TiCrSr2O6 (Fm-3m) by r²SCAN+U -> net magnetic moment 0.00 μB per atom
Fe2CoSn (Cmcm) by DFT-r2SCAN -> net magnetic moment 1.84 μB per atom
Y2Ag3Sb3 (R3c) by r²SCAN+rVV10 -> net magnetic moment 0.00 μB per atom
PtS-type PtO by DFT-r2SCAN -> net magnetic moment 0.00 μB per atom